gas-phase electron-impact dissociative ionization e + Ca(OH)2 → Ca(OH)⁺ + OH + 2e; B2GP-PLYP-D3(BJ)//ωB97X-D3(BJ) (remark: not checked against measurements); thermodynamic energy threshold E_thr at 0 K 10.10 eV
the gas-phase ion-pair formation e⁻ + InH2(SiMe3) → InH2⁻ + SiMe3⁺ + e⁻; ωB97M-V//ωB97X-D3(BJ) (remark: not checked against measurements); thermodynamic energy threshold E_thr at 0 K 7.42 eV
gas-phase dissociative ionization e⁻ + LaH(OMe)2 → La(OMe)2⁺ + H + 2 e⁻; r2SCAN-D4//ωB97X-D3(BJ) (remark: not checked against measurements); thermodynamic energy threshold E_thr at 0 K 7.45 eV
the gas-phase dissociative ionization e⁻ + HfCl3I → HfCl3 + I⁺ + 2 e⁻; ωB97M-V//ωB97X-D3(BJ) (remark: not checked against measurements; includes a large, rough spin-orbit shift); thermodynamic energy threshold E_thr at 0 K 13.92 eV